{"formula": "otherwise H-covered Si(001)-2×1", "case": "reaction Si3H8(g) → SiH(SiH3)2* + H* (dissociative adsorption) at the two atoms of one dimer (bare Si and bare Si), 2.36 nm² cell", "xc": "HSE06-D3(BJ)//r²SCAN+rVV10 with a ωB97M-V cluster correction", "remark": "not checked against measurements", "binding energy before reaction (negative if bound) [eV]": -0.77, "product energy referenced to the separated reactants [eV]": -2.81}
{"formula": "α-cristobalite SiO2(101) surface with a single-silanol density of 4.9 nm⁻²", "case": "reaction O-SiH3* + H2O2 → O-SiH2(OH)* + H2O (oxidant's insertion; following O-H* + SiH3(NiPr2) → O-SiH3* + HNiPr2; the grafted Si is bonded to one O of the surface), in-plane supercell area 1.63 nm²", "xc": "ωB97M-V//r²SCAN+rVV10", "remark": "not checked against measurements", "binding energy before reaction (negative if bound) [eV]": -0.66, "energy of the separated products relative to the separated reactants [eV]": -5.07, "energy of reaction from isolated reactants to adsorbed products, before any product desorbs [eV]": -5.46, "ΔE_des of the gaseous product [eV]": 0.39}